First-principles data

DFT-PBE gives Sn substituting for Ge in GeC7 in P-43m (1 in 8) a substitutional energy of 5.19 eV.
DFT-r2SCAN predicts that P_Se (site 6 of 6) in Pt3SnS2Se6 in P3m1 (1 in 24) (remark: doubtful: it includes the strain energy of another functional's geometry) has a substitutional energy of 0.62 eV.
DFT (LDA) gives Pb_In in AlGaScInO6 in R3 (1 in 4) (remark: doubtful: it includes the strain energy of another functional's geometry) a substitutional energy of 2.55 eV.
DFT-PBEsol gives Zn substituting for Ga (next to 3 As and 1 P) in In6Ga2PAs7 in Pm (1 in 4) a substitutional energy of 0.69 eV.